DFT results

Q: What does r2SCAN give for the CuInSeS (110) surface (Cc)?
A: The specific surface energy is 0.5 J m-2.

Task: estimate the r2SCAN+rVV10 result for the (211) surface of scheelite-type YVO4 (I41/a).
Answer: specific surface energy 1.2 J m-2

Q: What does r2SCAN give for the Y5Ge3C (0001) surface (P63/mcm)?
A: The specific surface energy is 1.1 J m-2.

Q: What does r2SCAN give for the (102) surface of LaMg4Ni (Pmma) (no spin)?
A: The specific surface energy is 0.9 J m-2.

Task: estimate the r2SCAN result for the AsIO5 (20-1) surface (C2/c).
Answer: specific surface energy 0.1 J m-2

Task: estimate the r2SCAN result for the Sc8TiN6 (0001) surface (R-3).
Answer: specific surface energy 1.6 J m-2

Task: estimate the r2SCAN result for the Hf2ZrO (001) surface (Cc).
Answer: specific surface energy 2.0 J m-2

Q: What does r2SCAN give for the Ra3Al3N5 (20-1) surface (C2/c)?
A: The specific surface energy is 0.9 J m-2.

Task: estimate the r2SCAN+rVV10 result for a (012)-oriented surface of S2N2 (disulphur dinitride) (P21/c).
Answer: specific surface energy 0.2 J m-2

Q: What does r2SCAN give for the HfTa2 (11-20) surface (P63/mmc)?
A: The specific surface energy is 2.3 J m-2.

Task: estimate the r2SCAN+rVV10 result for the (001) surface of Cu2MgSiTe3S (Cm) (remark: may be polar).
Answer: specific surface energy 0.8 J m-2

Task: estimate the r2SCAN result for the Na8BeAl4Si7O24Cl2 (110) surface (P-4) (remark: perhaps lowered by a distortion).
Answer: specific surface energy 1.3 J m-2

Task: estimate the r2SCAN result for the Y5SiS4 (110) surface (I4/m).
Answer: specific surface energy 0.9 J m-2

Q: What does r2SCAN give for the (011) surface of Ag2CdSiSe3S (Pc)?
A: The specific surface energy is 0.2 J m-2.

Q: What does r2SCAN give for the Fe3Co4Ga (100) surface (P4/mmm)?
A: The specific surface energy is 2.5 J m-2.

Q: What does r2SCAN+rVV10 give for the La4SiO2 (01-12) surface (R-3m) (remark: perhaps lowered by a distortion)?
A: The specific surface energy is 0.8 J m-2.

Q: What does r2SCAN+rVV10 give for the CuCdGaS3 (101) surface (C2221)?
A: The specific surface energy is 0.6 J m-2.

Q: What does r2SCAN give for the Ba11Mg8Bi14 (201) surface (C2/m)?
A: The specific surface energy is 0.5 J m-2.

Task: estimate the r2SCAN result for the (001) surface of Sc4ZrO (C2/c).
Answer: specific surface energy 1.4 J m-2

Task: estimate the r2SCAN+rVV10 result for the Hf2CuGe4 (021) surface (Cmcm).
Answer: specific surface energy 1.8 J m-2

Q: What does PBEsol give for the orthorhombic strontium cerium oxide (121) surface?
A: The specific surface energy is 0.9 J m-2.

Q: What does r2SCAN give for the Sc4Pt2In5 (10-1) surface (P2/m)?
A: The specific surface energy is 1.1 J m-2.

Q: What does r2SCAN give for the CaZn5 (30-31) surface (P6/mmm)?
A: The specific surface energy is 1.1 J m-2.

Q: What does r2SCAN give for the Sc11Ru4 (110) surface (Fm-3m)?
A: The specific surface energy is 1.6 J m-2.